DFT results

MgZnO2 (P3m1)
functional: MACE-MPA-0 (machine-learned potential)
formation energy: -2.13 eV/atom

HfTi2CN2 (P3m1)
functional: DFT-PBEsol
formation energy: -1.61 eV/atom

CdCu3O4 (P3m1, #156)
functional: DFT-PBEsol
formation energy: -0.55 eV/atom

ordered In0.6Al0.4P0.4Sb0.6 (Imm2, #44)
functional: DFT-r2SCAN
remark: doubtful: it includes the strain energy of another functional's geometry
formation energy: -0.28 eV/atom

Fe4C2AsCl (P-6m2)
functional: SevenNet-0 (machine-learned potential)
formation energy: 0.09 eV/atom

HfTaNb2N4 (P4/mmm, #123)
functional: SevenNet-0 (machine-learned potential)
formation energy: -1.19 eV/atom

ordered Sn1.5Ge0.5C (P3m1, #156)
functional: DFT-r2SCAN
formation energy: 0.72 eV/atom

LaB12Pb (P4/mmm, #123)
functional: MACE-MPA-0 (machine-learned potential)
formation energy: -0.24 eV/atom

Sc2GeSiO7 (Cm)
functional: DFT (LDA)
remark: doubtful: it includes the strain energy of another functional's geometry
formation energy: -3.18 eV/atom

LuGaAlN3 (Imm2)
functional: RPBE
formation energy: -0.66 eV/atom

LaYAl2O6 (I-42m, #121)
functional: DFT (LDA)
remark: doubtful: it includes the strain energy of another functional's geometry
formation energy: -3.66 eV/atom

PbSrZr2O6 (Amm2, #38)
functional: DFT-PBE
formation energy: -2.87 eV/atom